DFT results

With SevenNet-0 (machine-learned potential), we obtain for the point defect V_{Sb}^{0} in ordered LaAs0.8Sb0.2 (Immm) (50-atom cell, from the pure elements) an E_f of 2.11 eV.

With DFT (PBEsol), we obtain for the point defect Sn_{Ge}^{0} in In2SnGeTe4 (P2/m) (32-atom cell) a density of states within about 0.4 eV of the Fermi energy of 0.414 states/eV per atom.

Calculations on the point defect Bi_{Sb} in Zr3Ti3GaSb2 (P-62m) (1 in 6) with DFT-LDA yield a density of states within about 0.4 eV of the Fermi energy of 0.643 states/eV per atom.

Calculations on V substituting for Zn (site 2 of 4) in 8H-ZnS (P63mc) (1 in 24) with SCAN0 (remark: doubtful: the run may have ended in a false, metastable or unconverged electronic or spin state) yield a theoretical widest band gap in the vicinity of the Fermi level of 2.099 eV and a theoretical E_LUMO − E_HOMO of 0.000 eV. In the lab, undoped ZnS (8H, P63mc) shows a band gap of 3.83 eV.

With TASK, we obtain for a 2D slab of ordered MgBr0.5I1.5 (Pm) (3 layers) an ionization potential of 6.80 eV.

With HSE12, we obtain for the IrZnIn2 (0001) surface (P63/mmc) (8.6 Å film) a theoretical band-gap energy of 0.00 eV.

With DFT (r2SCAN), we obtain for the Pt6Cu5Sb (001) surface (Immm) (17.8 Å film) a workfunction of 5.11 eV.

With LAK, we obtain for a neutral Se interstitial in K3BiAs6Se12 (P-3) (44-atom cell, from the pure elements) (remark: doubtful: it includes the strain energy of another functional's geometry) an E_f of 0.98 eV.

With DFT (r2SCAN), we obtain for the point defect V_{Cd}^{0} (next to 3 S and 1 Se) in Cd5S2Se2Te (P1) (30-atom cell) an avg. 1NN radial relaxation around the defect (+ outward, − inward) of -0.048 Å and a largest atomic shift in the host crystal of 0.188 Å.

Calculations on the point defect Fe_{Si} in Hf5Si3 (P63/mcm) (1 in 12) with DFT (r2SCAN) (remark: doubtful) yield an energy of substitution of 2.44 eV.

Calculations on Ti4Ga3 (Cmmm) with DFT (r2SCAN) yield an average volume per atom of 15.6 Å³ per atom.

Calculations on the Si4CGe3 (100) surface (I-42m) (7.9 Å film) with PET-OMat-S (machine-learned potential) yield a surface formation energy of 1.25 J/m².